Simulation summary

amorphous indium gallium oxide with an atomic In:Ga ratio of 1:5, Ga atom (bonded to 4 O; 2.82 Å from the defect) at an O vacancy with two H 3.9 and 4.1 Å away (charge 0; as two H on metals; the missing O was bonded to 3 Ga; the metals nearest to the vacant site are Ga at 2.1 Å, Ga at 2.1 Å, Ga at 2.8 Å, Ga at 2.9 Å and Ga at 2.9 Å)
functional: r2SCAN
remark: such values missed their lab check; a learned potential made the glass; includes a lasting rearrangement of the glass
⁷¹Ga quadrupole coupling C_Q (eQV_zz/h): -15.2 MHz
quadrupolar asymmetry parameter ηQ: 0.75

vanadium(III) nitride (VN) (P-6m2), migration of the fluorine interstitial, on the way F takes a site of N and pushes that atom out, in the fastest direction, nearly isotropic, under 1 bar of F2, as if the solution stayed dilute and no compound formed
functional: r²SCAN+rVV10 + harmonic transition-state theory on rescaled r²SCAN geometries and vibrations
remark: not checked against measurements; a lower path may have been missed
log₁₀[Φ/(atoms m⁻¹ s⁻¹)] at 100 °C: -63.0
log₁₀[Φ/(atoms m⁻¹ s⁻¹)] at 400 °C: -26.8
log₁₀[Φ/(atoms m⁻¹ s⁻¹)] at 800 °C: -10.0

amorphous mixed oxide of indium, gallium and zinc in the atomic proportions 2:2:1, O atom (of a hydroxyl; neighbours In at 2.09 Å (which has 5 O), In at 2.28 Å (6 O); H at 0.977 Å; 0.98 Å from the defect) at interstitial H (charge +1; as a hydroxyl; nearest metals In at 2.4 Å, In at 2.6 Å, Ga at 2.7 Å, In at 3.1 Å and In at 3.3 Å)
functional: LAK with a full core hole on r²SCAN geometries
remark: such values missed their lab check; a learned potential made the glass; includes a lasting rearrangement of the glass
O K-edge XAS onset shift vs. the same atom in the defect-free structure: 1.63 eV
shift in the center of gravity of the O K-edge absorption relative to the same atom without the defect: 1.07 eV

Ti3SiC2 (P63/mmc), Hf migration by the vacancy mechanism, on Si's site, paired with a vacancy of Si
functional: PBEsol on r²SCAN geometries
remark: the same calculation in r2SCAN missed its lab check
diffusion activation energy at constant vacancy concentration: 1.05 eV